crystal of SnSe grown at anion share 0.9 and a temperature of 700 °C, with sodium doping of 10^19.7 per cm³
functional: HSE (33% exact exchange) defect energies in mass action
remark: in holes, at the solubility limit
log10 of the doping limit in cm⁻³: 20.13

Cu₂O doped to 10^15 cm⁻³ with magnesium, grown at 950 °C in 10^−2 bar of hydrogen with the anion chemical potential a fraction 1 of the way from the anion-poor to the anion-rich limit, and subsequently annealed at 775 °C
functional: VASP (PBEsol)
remark: hydrogen from H2 or its compound with the anion, whichever gives it the lower chemical potential; in holes, at the solubility limit
log10 of the doping limit in cm⁻³: 20.69

GaSb, doped with 10^19 cm⁻³ Cd, grown at 525 °C with anion share 0.45
functional: VASP (PBEsol with hybrid band edges)
remark: in holes, at the solubility limit
log10 of the doping limit in cm⁻³: 19.45

crystal of MoSe₂ grown at anion share 0.6 and a temperature of 1100 °C, with niobium doping of 10^20.7 per cm³
functional: HSE06 defect energies with mass action
remark: in holes, at the solubility limit
log10 of the doping limit in cm⁻³: 20.94

Ge:Ga ([Ga] = 10^20.08 cm⁻³) grown at 800 °C
functional: VASP (PBEsol)
remark: in holes, at the solubility limit
log10 of the doping limit in cm⁻³: 20.90

crystal of GaSb grown at anion share 0.65 and a temperature of 700 °C, with zinc doping of 10^19.4 per cm³
functional: VASP (PBEsol with hybrid band edges)
remark: in holes, at the solubility limit
log10 of the doping limit in cm⁻³: 20.38

Si, doped with 10^20.3 cm⁻³ Ga, grown at 900 °C with 10^−2 bar of hydrogen, annealed at 675 °C
functional: our DFT code (r2SCAN)
remark: in holes, at the solubility limit
log10 of the doping limit in cm⁻³: 20.09

CuScO2, doped with 10^19.85 cm⁻³ Mg, grown at 835 °C with anion share 1 and copper share 0 and 10^0 bar of hydrogen
functional: VASP (PBEsol with hybrid band edges)
remark: hydrogen from H2 or its compound with the anion, whichever gives it the lower chemical potential; in holes, at the solubility limit
log10 of the doping limit in cm⁻³: 17.44

diamond (C) containing 10^18.75 B atoms/cm³, synthesized in 10^−3 bar of hydrogen at 900 °C and subsequently heat-treated at 575 °C
functional: VASP (PBEsol with hybrid band edges)
remark: hydrogen from H2 or its compound with the anion, whichever gives it the lower chemical potential; in holes, at the solubility limit
log10 of the doping limit in cm⁻³: 15.22

crystal of SnS grown at anion share 1 and a temperature of 300 °C, with thallium doping of 10^18.5 per cm³
functional: VASP (PBEsol with hybrid band edges)
remark: in holes, at the solubility limit
log10 of the doping limit in cm⁻³: 19.97

crystal of GaSb grown at anion share 0.92 and a temperature of 700 °C, with beryllium doping of 10^20.68 per cm³
functional: HSE (33% exact exchange) defect energies in mass action
remark: in holes, at the solubility limit
log10 of the doping limit in cm⁻³: 20.20

ZnTe grown at 700 °C and anion share 0.2 with P and S doping concentrations of 10^17 and 10^17.5 cm⁻³
functional: VASP (PBEsol with hybrid band edges)
remark: in holes, at the solubility limit
log10 of the doping limit in cm⁻³: 18.58

WS2, doped with 10^20.3 cm⁻³ Nb, grown at 1100 °C with anion share 0.85
functional: our DFT code (r2SCAN)
remark: in holes, at the solubility limit
log10 of the doping limit in cm⁻³: 20.87

crystal of GaAs grown at anion share 0.38 and a temperature of 900 °C, with beryllium doping of 10^19.12 per cm³
functional: VASP (PBEsol with hybrid band edges)
remark: in holes, at the solubility limit
log10 of the doping limit in cm⁻³: 19.97

4H-SiC, doped with 10^18.3 cm⁻³ Al, grown at 1700 °C with anion share 1 and 10^−1 bar of hydrogen, annealed at 1200 °C
functional: our DFT code (r2SCAN)
remark: hydrogen from H2 or its compound with the anion, whichever gives it the lower chemical potential; in holes, at the solubility limit
log10 of the doping limit in cm⁻³: 19.73

SnO doped to 10^19.9 cm⁻³ with sodium, grown at 700 °C in 10^−2.5 bar of hydrogen with the anion chemical potential a fraction 1 of the way from the anion-poor to the anion-rich limit, and subsequently annealed at 275 °C
functional: VASP (PBEsol)
remark: hydrogen from H2 or its compound with the anion, whichever gives it the lower chemical potential; in holes, at the solubility limit
log10 of the doping limit in cm⁻³: 19.66